DFT results

Within r²SCAN, the recoil ejection of HfF3 from the surface of fluorinated monoclinic HfO2(001) (7.6 bridging F per nm²) after a further 0.9 replacements per nm² of O by 2 F (collective kick of the HfF3 unit (shared ligands in) along the surface normal, outward, 4 Hf–O and 3 F–Hf bonds to the surface, Hf at −2.30 Å relative to the highest atom, 1.06 nm² cell, 0 K) is found to have a mean hafnium-oxygen bond length to the surface before the kick of 2.11 angstrom, a mean fluorine-hafnium bond length to the surface before the kick of 2.10 angstrom, a group-internal mean Hf–F bond length, pre-kick of 2.09 angstrom, a group Bader charge q_Bader before recoil of 0.50 e, an atoms-in-molecules (AIM) charge on the kicked Hf before the impulse of 2.71 e and a pre-recoil average Bader net charge of the hafnium atoms bonded to it of 2.67 e.